Simulation summary

According to DFT-LDA, HfV3O8 (space group C2/m) has a magnetic moment of 0.24 Bohr magnetons per atom.